DFT results

Q: What does one-shot HSE06 on r2SCAN+rVV10 orbitals and geometries give for an unsupported 6-cation-layer slab model of the rutile (P42/mnm) TiO2 (110) surface (p(2×1), clean surfaces, 2 Y on Ti sites plus 1 O vacancy per 38 Å², dopants one cation layer below the surface) (remark: not checked against measurements)?
A: The solution energy (taking up bixbyite Y2O3 and giving off rutile TiO2) is 0.448 eV per Y.

Q: What does r2SCAN+rVV10 give for a free-standing (-111) film of 6 cation layers cut from monoclinic (P21/c) ZrO2 (2×1 cell, bare, doped with 2 Y for Zr and 1 O vacancy per 89 Å² cell, dopants in the outermost cation layer) (remark: not checked against measurements)?
A: The energy to dissolve bixbyite Y2O3 in the host and precipitate monoclinic ZrO2 is -0.375 eV per Y and the change in the vacuum level difference across the slab relative to the undoped slab (surface closer to the dopants minus surface farther away) is -0.49 eV.